AbA-BcB-CaC-AbA stacked 4-layer MoSe<sub>2</sub> (registry given bottom first, anions in caps) was studied in HSE06-D3(BJ) on r2SCAN+rVV10 geometries (remark: not checked against measurements), where its out-of-plane potential difference (top minus bottom, in vacuum) equals -143.1 mV and its vertical 2D polarization (up is positive) equals -1.267 pC/m.

a 4-layer stack of BN in Ab Bc Ca Ab stacking (registry given bottom first, anions in caps) was studied in HSE06-D3(BJ) on r2SCAN+rVV10 geometries (remark: not checked against measurements), where its out-of-plane potential difference (top minus bottom, in vacuum) equals 343.3 mV and its vertical 2D polarization (up is positive) equals 3.040 pC/m.

a 4-layer stack of WSe2 in AbA BcB AbA BaB stacking (sites lettered from the bottom, anions in capitals) was studied in HSE06-D3(BJ) on r2SCAN+rVV10 geometries (remark: not checked against measurements), where its out-of-plane potential difference (top minus bottom, in vacuum) equals 0.4 mV and its vertical 2D polarization (up is positive) equals 0.004 pC/m.

a parallel bilayer of HfS2 on H-MoTe2 in AbA BcA stacking (anion positions in capital letters, lowest plane first, strained to remove the lattice mismatch) was studied in rev-vdW-DF2 in Quantum ESPRESSO on VASP's geometries (remark: not checked against measurements; rough, as the gap is nearly or fully closed), where its out-of-plane potential difference (top minus bottom, in vacuum) equals -264.5 mV.

a two-layer heterostack of H-MoSTe atop WSe<sub>2</sub> with an AbA CbC stacking sequence and S below and Te above the upper layer's Mo plane (anion positions in capital letters, lowest plane first, strained to remove the lattice mismatch) was studied in HSE06-D3(BJ) on r2SCAN+rVV10 geometries (remark: not checked against measurements), where its out-of-plane potential difference (top minus bottom, in vacuum) equals 1487.6 mV.

Within HSE06-D3(BJ) on r2SCAN+rVV10 geometries, a parallel bilayer of InSe in AbbA BccB stacking (at -2% biaxial strain, sites lettered from the bottom, anions in capitals) (remark: not checked against measurements) is found to have an out-of-plane potential difference (top minus bottom, in vacuum) of -5.8 mV.

Within optB86b-vdW, a bilayer of PtSSe (S-Pt-Se from the bottom) on H-MoTe2 midway between AbA BaC and AbA CbA stacking (sites lettered from the bottom, anions in capitals, strained to a common lattice) (remark: not checked against measurements) is found to have an out-of-plane potential difference (top minus bottom, in vacuum) of 334.7 mV.

a vdW bilayer with a WSe<sub>2</sub> lower layer and a MoSSe upper layer (inner Se, central Mo, outer S) stacked AbA BaB (anion positions in capital letters, lowest plane first, strained to remove the lattice mismatch) was studied in HSE06-D3(BJ) on r2SCAN+rVV10 geometries (remark: not checked against measurements), where its out-of-plane potential difference (top minus bottom, in vacuum) equals -797.3 mV.

a rhombohedrally stacked H-MoTe<sub>2</sub> bilayer (AbA/BcB from bottom to top) (under a normal load of 8 GPa, stacking sequence read from the bottom, uppercase = anion) was studied in rev-vdW-DF2 (remark: not checked against measurements), where its out-of-plane potential difference (top minus bottom, in vacuum) equals -128.6 mV, its interlayer shear mode (SM) frequency for rigid layers equals 31.8 cm-1, its interlayer breathing mode frequency in the rigid-layer approximation equals 51.6 cm-1, its VB1–VB2 splitting at K equals 172 meV and its electrostatic potential offset Δφ of the upper layer relative to the lower (averaged over atomic positions) equals -121.6 mV.

bilayer 3R-WS<sub>2</sub> with stacking sequence AbA-BcB from bottom to top (under a normal load of 1 GPa, stacking sequence read from the bottom, uppercase = anion) was studied in HSE06-D3(BJ) on r2SCAN+rVV10 geometries (remark: not checked against measurements), where its out-of-plane potential difference (top minus bottom, in vacuum) equals -62.4 mV.

an antiparallel bilayer of HfS2 in AbC AcB stacking (under a vertical pressure of 1 GPa, sites lettered from the bottom, anions in capitals) was studied in HSE06-D3(BJ) on r2SCAN+rVV10 geometries (remark: not checked against measurements), where its out-of-plane potential difference (top minus bottom, in vacuum) equals 26.3 mV.

a 3-layer stack of MoSi2N4 in AbBcBbA BcCaCcB CaAbAaC stacking (sites lettered from the bottom, anions in capitals) was studied in HSE06-D3(BJ) on r2SCAN+rVV10 geometries (remark: not checked against measurements), where its out-of-plane potential difference (top minus bottom, in vacuum) equals 252.7 mV and its vertical 2D polarization (up is positive) equals 2.237 pC/m.

Within optB86b-vdW, a bilayer of α-In2Se3-type In2S3 (fourfold side down) in AbBcA CbBaC stacking (registry given bottom first, anions in caps) (remark: not checked against measurements; rough, as the gap is nearly or fully closed; a layer's own planes slip at some shifts, so it may keep its form only by symmetry) is found to have an out-of-plane potential difference (top minus bottom, in vacuum) of -2604.1 mV, an interlayer shear mode (SM) frequency for rigid layers of 15.5 cm-1 and an interlayer breathing mode frequency in the rigid-layer approximation of 26.2 cm-1.

an antiparallel PtSe<sub>2</sub> homobilayer with the stacking sequence AbC AcB (in-plane lattice strained +2% along both axes, site letters run upward, cations lowercase and anions uppercase) was studied in rev-vdW-DF2 (remark: not checked against measurements), where its out-of-plane potential difference (top minus bottom, in vacuum) equals 84.0 mV, its interlayer shear mode (SM) frequency for rigid layers equals 18.5 cm-1, its interlayer breathing mode frequency in the rigid-layer approximation equals 29.3 cm-1 and its electrostatic potential offset Δφ of the upper layer relative to the lower (averaged over atomic positions) equals 70.5 mV.

a bilayer van der Waals heterostructure of PtSe<sub>2</sub> on SnS<sub>2</sub> in the antiparallel AbC BaC configuration (anion positions in capital letters, lowest plane first, strained to remove the lattice mismatch) was studied in HSE06-D3(BJ) on r2SCAN+rVV10 geometries (remark: not checked against measurements), where its out-of-plane potential difference (top minus bottom, in vacuum) equals -113.1 mV.

a parallel bilayer of HfS2 on ZrS2 in AbC CaB stacking (sites lettered from the bottom, anions in capitals, strained to a common lattice) was studied in optB86b-vdW (remark: not checked against measurements), where its out-of-plane potential difference (top minus bottom, in vacuum) equals 38.7 mV.